Calculated properties

crystal & system & theory & remark & energy of the quintet relative to the triplet [kJ/mol] & ΔE(triplet → singlet) [kJ mol⁻¹] \\
\hline
gaseous Co(CH3NC(CH3)NCH2)(Me-amd) & Me-amd: N,N'-dimethylacetamidinate & ωB97M-V//ωB97X-D3(BJ) & spin-contaminated & 10.0 & 35.6 \\